First-principles data

| Formula | Space group | Case | Theory | Remark | Result |
|---|---|---|---|---|---|
| Ag₄Zn₅ | I4/mmm, #139 | substitutional indium on the zinc site (next to 4 Ag and 8 Zn), site fraction 1/15 | DFT (PBEsol) | - | electronic density of states near the Fermi level (within about 0.4 eV) 0.237 states/eV per atom |
| In4PAs3 | Cm | (010) surface, 8.5 Å film | HSE06 hybrid DFT | - | calculated VBM–CBM gap 1.6 eV |
| GaAl2P3 | Cc | - | HSE06 hybrid DFT | - | V/N 20 Å3/atom |
| Y₃AsS₂ | Immm, #71 | - | rev-vdW-DF2 | doubtful: it includes the strain energy of another functional's geometry | formation enthalpy -2.0 eV/atom |